Simulation summary

With r2SCAN meta-GGA, we obtain for an indium atom occupying a silicon lattice site (next to 1 Ge, 4 Si and 5 W) in W3GeSi5 in Fmm2 (20% In-doped) a lattice constant a of 4.649 Å, a b of 13.94 Å, a c-axis lattice parameter of 8.174 Å, a mean dopant-site bond length (CN = 10) of 2.729 Å and a lattice volume change on a per-atom basis of 7.546 %.

With r2SCAN meta-GGA, we obtain for a nitrogen atom occupying a carbon lattice site in Si2CGe in Pmm2 (1/8 substitution) a lattice constant a of 3.230 Å, a b of 3.715 Å, a c-axis lattice parameter of 5.132 Å, a mean dopant-site bond length (CN = 4) of 2.036 Å and a lattice volume change on a per-atom basis of -0.820 %.

With GGA-PBEsol, we obtain for Pd substituting for Ni (next to 4 Co, 4 Fe and 4 Ni) in Fe2Co3Ni3 in P-4m2 (16.7% Pd) a lattice constant a of 3.556 Å, a c-axis lattice parameter of 6.902 Å, a mean dopant-site bond length (CN = 12) of 2.525 Å and a lattice volume change on a per-atom basis of 3.141 %.

With r2SCAN meta-GGA, we obtain for KAgSb2S4 in C2 a lattice constant a of 8.283 Å, a b of 9.339 Å, a c-axis lattice parameter of 6.820 Å, a ρ of 3.906 g/cc, an average nearest-neighbour interatomic distance of 2.538 Å and a conventional-cell β of 123.3 degrees.

With DFT-LDA, we obtain for a (110) slab of lead(II) selenide (slab thickness of about 15 Å) a lattice constant a of 4.265 Å, a b of 6.031 Å, an average nearest-neighbour interatomic distance of 2.929 Å and a vertical height h between the lowest and highest atoms of 12.76 Å.

Calculations on In substituting for Pb in Pb2ZrTiO6 in Pmm2 (1 in 6) with GGA-PBE yield a lattice constant a of 4.008 Å, a b of 7.927 Å, a c-axis lattice parameter of 4.554 Å, a mean dopant-site bond length (CN = 4) of 2.322 Å and a lattice volume change on a per-atom basis of 0.331 %.

With r2SCAN meta-GGA, we obtain for TiGeO4 in Cmmm a lattice constant a of 6.384 Å, a b of 6.420 Å, a c-axis lattice parameter of 2.894 Å, a ρ of 5.166 g/cc, an average nearest-neighbour interatomic distance of 1.906 Å and a Ge–neighbour distance averaged over the 6 closest atoms of 1.900 Å.

Calculations on Ta2NbVO10 in Pm with GGA-PBEsol yield a lattice constant a of 5.543 Å, a b of 3.486 Å, a c-axis lattice parameter of 11.88 Å, a ρ of 4.816 g/cc, an average nearest-neighbour interatomic distance of 1.816 Å and a conventional-cell β of 91.17 degrees.

With GGA-PBE, we obtain for VMoN2 in P-3m1 a lattice constant a of 2.812 Å, a c-axis lattice parameter of 5.490 Å, a ρ of 7.725 g/cc, an average nearest-neighbour interatomic distance of 2.101 Å and a minimum nearest-neighbour distance of 2.075 Å.

Calculations on ZrSiC2 in R3m (biaxially strained by +3.6% in the ordered crystal's own (0001) plane) with GGA-PBEsol yield a lattice constant a of 3.402 Å and a c-axis lattice parameter of 16.53 Å.

Calculations on Sn substituting for As (next to 3 Ga and 1 In) in InGaPAs in P3m1 (12.5% Sn) with GGA-PBEsol yield a lattice constant a of 4.072 Å, a c-axis lattice parameter of 13.56 Å, a mean dopant-site bond length (CN = 4) of 2.619 Å and a lattice volume change on a per-atom basis of 1.239 %.

Calculations on an aluminum atom occupying a germanium lattice site in a sheet of germanium monosulfide (1/16 substitution) with GGA-PBE yield a lattice constant a of 3.691 Å, a b of 4.316 Å, a vertical height h between the lowest and highest atoms of 2.914 Å, a mean dopant-site bond length (CN = 3) of 2.361 Å and a per-atom area change ΔA/A_0 of -2.447 %.